Computed values

Formula; System; Method; Remark; Phonon frequency at 50% thermal conductivity accumulation [THz]; Phonon MFP at 50% thermal conductivity accumulation [nm]
gallium mononitride; Mg substitutional on Ga (Mg_Ga), defects of charge -1 at 1×10²⁰ cm⁻³, 300 K, single-mode relaxation time approximation, no scattering by free electrons or holes; PBEsol (partly with r2SCAN force constants) + T-matrix and Boltzmann transport; "the same calculation in r2SCAN missed its lab check on dopants that give free carriers; the defect's scattering is probably a little low"; 2.5; 600
α-aluminum(III) oxide; As substitutional on Al (As_Al), 1E20 defects/cm3 of charge -2, As relaxes away from the ideal site, no phonon scattering by carriers, single-mode RTA, 300 K; r2SCAN + T-matrix and Boltzmann transport; "this method missed its lab check on dopants that give free carriers; the defect's scattering is probably a little low"; 3.6; 46
indium monophosphide; Fe substitutional on In (Fe_In), charge state -1, 4 unpaired electrons, free-carrier scattering neglected, defect concentration 1 × 10²⁰ cm⁻³, T = 300 K, RTA; r2SCAN + T-matrix and Boltzmann transport; "this method missed its lab check on dopants that give free carriers; the defect's scattering is probably a little low; leaves out scattering by the defect's spin or reorientation"; 1.3; 550
aluminium nitride; Re substitutional on Al (Re_Al), 1e20 neutral defects per cm³ at 300 K, in the relaxation time approximation; r2SCAN + T-matrix and Boltzmann transport; this method missed its lab check; 7.1; 40